Within r²SCAN, LaMg3Ag2 in P6/mmm is found to have an average volume per atom of 23 Å³ per atom.
hexagonal TaLiO2(0001) surface in P6_3/mmc, hexagonal (slab: large) was studied in the study of adsorption in HSE06+D4 (starting from r2SCAN's structures), where its HSE06-D4 adsorption energy of H2O equals -0.95 eV, its HSE06-D4 adsorption energy of NH3 equals -0.79 eV and its H2O adsorption energy minus NH3 adsorption energy using HSE06 with Grimme's D4 dispersion correction equals -0.15 eV.
HfAsS in Immm was studied in r2SCAN+rVV10, where its modulus of rigidity (G) equals 78 GPa and its elastic modulus (E) equals 192 GPa.
tetragonal Ru2ZrY in P4/mmm, tetragonal was studied in PBEsol, where its density equals 8.87 g/cm^3, its decomposition energy ΔEd (compound minus competing phases) equals 3 meV per atom and its density of states at the Fermi energy equals 0.38 per eV per atom.
tetragonal Ag6MgLi3(110) surface in P4mm, tetragonal was studied in r²SCAN, where its γ_surf equals 0.8 J/m².
Within RPBE, the (100) surface of BiPdS in P213 (remark: on (100), next to Bi, Pd and S) is found to have an E_ads(dissociated O2, adjacent fragments, RPBE) of -1.14 eV.
orthorhombic scandium(III) molybdate was studied in r²SCAN, where its E_form equals -2.7 eV atom⁻¹.
Within r2SCAN+rVV10, Pb2UO5 in P21/c is found to have a bulk modulus B0 of 87 GPa.
Within TASK, Ba2YAg5S6 in C2/m is found to have a TASK-calculated energy separation between the lowest direct gap and the fundamental gap of 0.16 eV.
Within r2SCAN+rVV10, monoclinic Sn7AuAg16Te8S16 in Cm, monoclinic is found to have an E_form of -0.2 eV atom⁻¹.
Within r2SCAN+rVV10, without spin-orbit coupling, at 300 K, tetragonal Ga2MgSiN4 in I-42m, tetragonal is found to have a conduction-band density of states effective mass of 0.28 mₑ and a hole density-of-states effective mass of 1.87 mₑ.
rhombohedral CaSb2Te4 in R3m, rhombohedral was studied in r²SCAN, where its total magnetic moment per atom equals 0.0 μB/atom.